DFT results

the (11-20) InAlO3 surface in R3c, #161 (film 5.1 angstroms in thickness) was studied in HISS, where its computed band gap Eg equals 4.0 eV. A nanosheet of CrSCl (chromium sulfide chloride) in P3m1, #156 (1 monolayer) was studied in rVV10, where its computed band gap Eg equals 1.5 eV. the (010) Ag2HgSiSeTe3 surface in Cm, #8 (film 4.4 angstroms in thickness) was studied in HSE06, where its computed band gap Eg equals 2.2 eV. Within LDA, the (010) surface of Bi3SbTe6 in P21/m (8.6 Å film) is found to have a computed band gap Eg of 0.8 eV.